Computed values

At the DFT-PBEsol level, CdBeSSe (No. 31) shows a hole effective mass (harmonic mean over directions) of 0.449 m₀, a VRH shear modulus G of 29.48 GPa, an E_VRH of 77.20 GPa, an ω_max(Γ) of the simulation cell of 571.3 cm^-1, a Poisson's ratio from the Hill-averaged bulk and shear moduli of 0.310 and a longitudinal wave speed cL in a polycrystal of 4.749 km s⁻¹.
At the PET-MAD-S 1.6 (machine-learned potential) level, TiPt4Al (No. 65) (under biaxial strain of +1% in the (001) plane) (remark: without LO-TO splitting) shows a highest phonon wavenumber at q = 0 (without LO–TO splitting) of 361 cm^-1.
According to PET-OMAD-S (machine-learned potential), Zr2RuPd (No. 225) has a compression modulus of 162 GPa.
According to DFT (r2SCAN), Sn4MgS5 (R-3m) has a formation energy from the elements of -0.62 eV atom⁻¹.
At the DFT-PBEsol level, Ga2AlAsTe3 (Cm) shows a cell volume per atom of 28.0 Å^3/atom.
At the DFT (r2SCAN) level, LaScAg2F8 (I4/mmm) (remark: doubtful: the cell and its end members may not have kept one structure) shows a mixing energy relative to LaAgF4 and ScAgF4 in the P4/mmm structure of 14.03 meV/atom.
According to DFT-PBEsol, LiTiPtGa (No. 216) has a compression modulus of 150 GPa.
According to DFT-PBEsol, Ca2AlNO2 (No. 36) has a compression modulus of 109 GPa.
According to DFT (r2SCAN), InYTe2 (No. 160) has a minimum optical phonon frequency ω_min at the Γ point (imaginary modes negative) of 45.05 cm^-1.
According to MACE-MPA-0 (machine-learned potential), Ga2SbBi (I-42d) has a cell volume per atom of 31.2 Å^3/atom.
According to rVV10, ZrSn2S3Se3 (No. 156) (under biaxial strain of -1% in the (0001) plane) has a cell volume per atom of 24.9 Å^3/atom.
According to PET-MAD-S 1.6 (machine-learned potential), SrPt3Tl2 (No. 191) (remark: without LO-TO splitting) has a highest phonon wavenumber at q = 0 (without LO–TO splitting) of 184 cm^-1.
At the DFT-PBEsol level, MgSeS (No. 8) (remark: doubtful: it relaxed to a cell whose proportions differ from the given one's by over 8%) shows a cell volume per atom of 22.4 Å^3/atom.
At the hybrid DFT (HSE06) level, cadmium diarsenide (CdAs2) (No. 98) (under uniaxial strain of +1.6% in the [001] direction) shows a cell volume per atom of 25.6 Å^3/atom.
According to DFT-PBEsol, BaCuCrAs2 (No. 119) has an electronic density of states near the Fermi level (within about 0.4 eV) of 0.483 states/eV per atom, a spin polarization near the Fermi level of 73.67 % and a largest single-site spin moment (m_max) of 2.761 μB.
At the DFT-PBEsol level, Y3Si2 (No. 127) shows an elastic constant C33 of 115.3 GPa, an elastic constant C44 of 67.08 GPa, a Poisson's ratio from the Hill-averaged bulk and shear moduli of 0.244, a longitudinal wave speed cL in a polycrystal of 5.613 km s⁻¹, a transverse sound velocity vt of the polycrystalline aggregate of 3.266 km s⁻¹ and an elastic Debye temperature θD of 379.5 K.
According to DFT (r2SCAN), Cd3SnS2Se2 (Cmmm) has a formation energy from the elements of -0.60 eV atom⁻¹.
According to DFT (r2SCAN), InGa5As6 (No. 25) has a mass density of 5.345 g cm⁻³, an average nearest-neighbor distance of 2.467 Å, a lattice parameter a of 4.055 Å, a lattice constant b of 12.20 Å, a lattice parameter c of 5.736 Å and a mean bond length between the As site and its 4 nearest neighbours of 2.487 Å.
According to DFT (r2SCAN), MgGa2SnO6 (No. 146) has a minimum optical phonon frequency ω_min at the Γ point (imaginary modes negative) of 161.8 cm^-1, an ε∞ (isotropic average) of 3.854, a directionally averaged long-wavelength refractive index of 1.963 and a ne − no of -0.033.
According to hybrid DFT (HSE06), Ga2GeSe (No. 122) has a calculated band-gap energy of 1.10 eV.
At the DFT (LDA) level, YTiBr2Cl4 (P1) shows a largest single-site spin moment (m_max) of 0.837 μB and a mixing energy relative to YBrCl2 and TiBrCl2 in the P1 structure of 35.78 meV/atom.
According to DFT-PBEsol, Ta2CSb (No. 194) has a cell volume per atom of 15.4 Å^3/atom.
According to DFT (r2SCAN), CsKHgF6 (No. 156) (at the lattice parameters of CsRbHgF6) (remark: doubtful: two programs disagree under PBEsol) has an average nearest-neighbor distance of 2.277 Å.
According to optB86b-vdW, TaRhCo4 (No. 216) has a net magnetic moment μ of 0.90 μB/atom.